Computed values

compound  symmetry  system  method  atomic volume [Å³/atom]
ScZnAlO4  R3m  -3.6% (0001) biaxial strain  rigid-ion Morse (force field)  10.3
ScPb2TaO6  Pmm2  -1% axial strain in the [100] direction  SevenNet-0 (machine-learned potential)  14.2